{"formula": "intermediate in the gas-phase ligand-exchange reaction Rh(CH₂CHCH₂)₃ + Al(C₂H₅)₃ → Rh(CH₂CHCH₂)₂(C₂H₅) + Al(CH₂CHCH₂)(C₂H₅)₂", "case": "spin singlet, original and newly formed bonds coexisting", "xc": "ωB97X-D3(BJ)", "d(Al–C) for the bond formed by the reaction [Å]": 2.22, "Mayer bond order (MBO) of the Al–C bond created during the reaction": 0.47}
{"formula": "clean (0001) facet of Co", "case": "bis(cyclopentadienyl)cobalt adsorbed on a full inhibitor layer of (dimethylamino)trimethylsilane (bound by SiMe3(NMe2) → SiC5H14N* + ½ H2; 2.0 per nm²), less one molecule per cell,, 1.47 nm² of surface per supercell", "xc": "transition-state theory on rev-vdW-DF2//r2SCAN+rVV10", "remark": "not checked against measurements; with estimated vibrations", "Arrhenius Ea for molecular desorption at 250 °C [eV]": 1.03, "log10 of the first-order rate constant for molecular desorption in s⁻¹ at 150 °C": 4.2, "log10 of the first-order rate constant for molecular desorption in s⁻¹ at 250 °C": 6.5, "log10 of the first-order rate constant for molecular desorption in s⁻¹ at 350 °C": 8.1}
{"formula": "silicon", "case": "N interstitial (Nᵢ), charge 0, Cs symmetry, local vibrational mode: the highest of 4", "xc": "HSE06 at r2SCAN's lattice", "harmonic mode frequency ω (64-site supercell, Brillouin zone sampled at one point) [cm-1]": 906}
{"formula": "gas-phase reaction CH3CH2OH + Si(NH2)4 → NH3 + Si(NH2)3(OCH2CH3)", "case": "second reactant: a molecular model of an amino group; surface modeled: silicon nitride", "xc": "PBE0-D3(BJ)//ωB97X-D3(BJ)", "remark": "not checked against measurements", "singlet TS enthalpy relative to isolated reactants (T = 298 K) [kJ mol⁻¹]": 55.8}
{"formula": "Y-doped wurtzite AlN with Y on 33.3% of cation sites", "case": "(0001) film, +2% epitaxial strain, one Al₃₂Y₁₆N₄₈ SQS supercell", "xc": "LDA", "remark": "the same calculation in r2SCAN+rVV10 missed its lab check", "thickness coupling coefficient kt² [%]": 20.4}
{"formula": "tetragonal titanium trialuminide", "sg": "I4/mmm, #139", "case": "La on the Al site (La_Al), energetically preferred site among the inequivalent ones", "xc": "PBEsol on r2SCAN geometries", "remark": "not checked against measurements", "defect formation energy of dissolved La, chemical potentials fixed by bulk La and bulk Al [eV]": 2.20}
{"formula": "a free-standing (0001) film of 4 cation layers cut from wurtzite (P63mc) ZnO", "case": "2×2 cell, with 2 × (OH⁻ added on the positive face and H⁺ added on the negative face) per 36 Å² cell", "xc": "r2SCAN+rVV10", "remark": "the same calculation in HSE06 missed its lab check; sensitive to the arrangement of H; the k-mesh can miss a band edge", "IP (bulk VBM, P⁺ surface) [eV]": 4.21, "ionisation potential from the bulk valence band maximum at the negatively polarised face [eV]": 4.95}
{"formula": "short-circuited RhAl/PbTiO₃/RhAl (001) heterostructure with Rh-terminated RhAl and with PbTiO₃ in the tetragonal P4mm phase", "case": "abrupt interfaces, CsCl-type RhAl strained to match a single-domain, TiO₂-terminated film of 17 cation planes, numbered from the film face carrying negative bound charge", "xc": "r2SCAN+rVV10", "remark": "not checked against measurements; the electrode is strained by up to 7.8%", "out-of-plane polar shift between the cation and anion sublattices at cation layer 7 [Å]": 0.27, "out-of-plane polar shift between the cation and anion sublattices at cation layer 8 [Å]": 0.35, "out-of-plane polar shift between the cation and anion sublattices at cation layer 9 [Å]": 0.27, "out-of-plane polar shift between the cation and anion sublattices at cation layer 10 [Å]": 0.35, "out-of-plane polar shift between the cation and anion sublattices at cation layer 11 [Å]": 0.27, "out-of-plane polar shift between the cation and anion sublattices at cation layer 12 [Å]": 0.35}